Simulation summary

HSE run on trigonal RaRuS2O8 (space group P-3, #147) finished: E_form = -1.67 eV atom⁻¹
optB86b-vdW run on monoclinic Lu2I2Cl (space group C2/m, #12) finished: E_form = -1.30 eV atom⁻¹